r²SCAN+rVV10 run on ordered Hg0.5Cd0.5Te in I-42d, #122 finished: density ρ = 6.81 g cm⁻³, formation energy with respect to competing phases = 3 meV atom⁻¹, E_coh per atom = 2.10 eV/atom